| compound | space group | theory | result |
|---|---|---|---|
| Zr₃Rh₅Si₂ | P4/mbm | r²SCAN | mean Bader basin volume (Zr) 13.3 Å³; mean Bader basin volume (Rh) 19.2 Å³; mean Bader basin volume (Si) 11.5 Å³ |
| TlRhIO₆ | P312 | r²SCAN | nearest neighbours (I–O) 1.93 Å; nearest neighbours (Rh–O) 2.01 Å; nearest neighbours (Tl–O) 2.50 Å |
| TiAuGa | Immm | r²SCAN | net moment 0.00 μB/atom |
| AgScSnTe₃ | P2₁/m | r²SCAN+rVV10 shifted to the HSE06 gap | refractive index at long wavelengths 3.88; electronic permittivity 15.1; refractive index at 589 nm 5.46; birefringence at long wavelengths 0.385; birefringence at 589 nm 0.955; onset of direct absorption at 1 per μm 1.55 eV |
| LaPd₄Bi | F4̄3m | r²SCAN | site moments (Pd) 0.10 μB; site moments (Bi) 0.05 μB |
| ordered Ba₀.₅Sr₀.₅Hf₀.₅Zr₀.₅O₃ | P2₁ | r²SCAN | electrons per atom (filled shells, O 2p) 5.1; band centre from the valence band top (filled shells, O 2p) -1.65 eV |
| Y₂Zn₃In | Fmmm | r²SCAN | width of hyperbolic range 0.00 eV; mean interband ε2 from 800 to 2500 nm 26 |
| Na₂LiBe₂H₇ | P4̄2₁m | r²SCAN | mean electron mass 1.50 m_e |